DFT results

[r2SCAN] tetragonal La2Ag3CuSn4 [P-4m2, #115]: density of states within about 0.4 eV of the Fermi energy = 0.369 states/eV per atom
[r2SCAN+SOC] tetragonal Ti4CoSn [P4/mcc, #124], Sn-site In, 1 in 4: density of states within about 0.4 eV of the Fermi energy = 1.221 states/eV per atom
[HISS] CsCl2 [P-1], neutral Cl vacancy (1-fold site), 30-atom cell (remark: doubtful): computed max. energy gap near E_F = 3.020 eV
[r2SCAN] C15 TaV2 [Fd-3m, #227], vanadium-site Ag, 1 in 16: length of lattice vector a = 7.127 Å, avg. dopant–NN distance (6 neighbors) = 2.592 Å, change in average atomic volume = 1.032 %
[PBEsol] monoclinic CaMg3Ti4O12 [Pm, #6]: formation energy from the elements = -3.06 eV atom⁻¹
[HSE06] hexagonal Mg2Ni3As(10-10) surface [P63/mmc, #194], 4.3 Å film: work function Φ = 3.86 eV
[PBEsol] rhombohedral In5N3P2(11-20) surface [R3m, #160], 5.6 Å film: computed E_g (direct) = 0.590 eV
[r2SCAN] tetragonal Nb6WZn [I4/mmm, #139], Zn-site Ga, 1 in 4: density of states within about 0.4 eV of the Fermi energy = 0.949 states/eV per atom